Simulation summary

DFT-r2SCAN run on TaSnSe2 (P-6m2, #187), uniaxial strain ∥ [1-100]: -1.5% finished: avg. transverse strain ε_T = 0.320 %
r2SCAN+rVV10 run on r-BN (R3m), -2% uniaxial strain along [11-20] finished: avg. transverse strain ε_T = 0.189 %
DFT-r2SCAN run on beta-Sn (I41/amd), -1% uniaxial strain along [001] finished: avg. transverse strain ε_T = 0.305 %
DFT-HSE06 run on chalcopyrite ZnSnAs2, uniaxial strain ∥ [001]: -2.4% finished: avg. transverse strain ε_T = 0.804 %
DFT-r2SCAN run on ZnSiN2 (R-3m, #166), uniaxial strain ∥ [0001]: +1.5% finished: avg. transverse strain ε_T = -0.193 %
DFT-r2SCAN run on Ga2BP3 (P3m1, #156), uniaxial strain ∥ [0001]: -1.2% finished: avg. transverse strain ε_T = 0.233 %
DFT-HSE06 run on ordered ZnS0.75Te0.25 (R3m, #160), uniaxial strain ∥ [0001]: -3% finished: avg. transverse strain ε_T = 0.753 %
DFT-r2SCAN run on GaAlNP (P3m1, #156), uniaxial strain ∥ [11-20]: -0.75% finished: avg. transverse strain ε_T = 0.188 %
DFT-r2SCAN run on In4Ga3P3As4 (R3m, #160), uniaxial strain ∥ [0001]: -3% finished: avg. transverse strain ε_T = 0.712 %
DFT-r2SCAN run on In2SnS (I-42d, #122), uniaxial strain ∥ [110]: +1.5% finished: avg. transverse strain ε_T = -0.430 %
DFT-r2SCAN run on ordered Mg0.4Zn0.6Te (I-4m2, #119), uniaxial strain ∥ [110]: -0.75% finished: avg. transverse strain ε_T = 0.279 %
DFT-r2SCAN run on kesterite Cu2ZnSnSe4, uniaxial strain ∥ [001]: -1% finished: avg. transverse strain ε_T = 0.382 %
DFT-r2SCAN run on AlN (R3m), +1.6% uniaxial strain along [0001] finished: avg. transverse strain ε_T = -0.235 %
DFT-r2SCAN run on ZnIn2TiO6 (R3, #146), uniaxial strain ∥ [0001]: -3% finished: avg. transverse strain ε_T = 0.571 %
DFT-r2SCAN run on Pb2CdSnTe4 (R3m, #160), uniaxial strain ∥ [0001]: +2% finished: avg. transverse strain ε_T = -0.471 %
r2SCAN+D3(BJ) run on TiPtS2Se2 (P3m1, #156), uniaxial strain ∥ [1-100]: -1% finished: avg. transverse strain ε_T = 0.321 %
rev-vdW-DF2 run on SiP (R3m), +2% uniaxial strain along [1-100] finished: avg. transverse strain ε_T = -0.467 %
DFT-HSE06 run on CaWO4 (I41/a, #88), uniaxial strain ∥ [001]: +1.5% finished: avg. transverse strain ε_T = -0.324 %
DFT-r2SCAN run on TaW2B6 (R-3m, #166), uniaxial strain ∥ [11-20]: -1% finished: avg. transverse strain ε_T = 0.281 %
r2SCAN+D3(BJ) run on ZrTi2Se6 (P-3m1, #164), uniaxial strain ∥ [1-100]: -2.4% finished: avg. transverse strain ε_T = 0.555 %
DFT-r2SCAN run on RhAg4 (I4/m, #87), uniaxial strain ∥ [001]: +1.2% finished: avg. transverse strain ε_T = -0.480 %
DFT-r2SCAN run on CaSiTeO6 (P-6c2, #188), uniaxial strain ∥ [0001]: +4.5% finished: avg. transverse strain ε_T = -0.444 %
DFT-r2SCAN run on In (I4/mmm), +1.6% uniaxial strain along [110] finished: avg. transverse strain ε_T = -0.521 %
DFT-r2SCAN run on ordered Mg0.5Zn0.5S0.25Se0.75 (P3m1, #156), uniaxial strain ∥ [11-20]: +1% finished: avg. transverse strain ε_T = -0.315 %
DFT-r2SCAN run on RbGeSbBr6 (P312), +1% uniaxial strain along [0001] finished: avg. transverse strain ε_T = -0.247 %
r2SCAN+D3(BJ) run on 3R-MoSe2 (R3m, #160), uniaxial strain ∥ [0001]: -2.4% finished: avg. transverse strain ε_T = 0.180 %
DFT-r2SCAN run on ordered In0.5Al0.5P0.75As0.25 (R3m, #160), uniaxial strain ∥ [0001]: +1% finished: avg. transverse strain ε_T = -0.216 %
DFT-r2SCAN run on GaAl2PAs2 (I-4m2, #119), uniaxial strain ∥ [001]: -1% finished: avg. transverse strain ε_T = 0.321 %
DFT-r2SCAN run on Sn3Ge4C (P3m1, #156), uniaxial strain ∥ [0001]: +2% finished: avg. transverse strain ε_T = -0.316 %
DFT-r2SCAN run on 2H-SiC (P63mc), -0.8% uniaxial strain along [1-100] finished: avg. transverse strain ε_T = 0.105 %
DFT-r2SCAN run on ScAl2N3 (I-4m2), +2% uniaxial strain along [001] finished: avg. transverse strain ε_T = -0.731 %
DFT-r2SCAN run on cadmoselite (CdSe), uniaxial strain ∥ [1-100]: -1% finished: avg. transverse strain ε_T = 0.364 %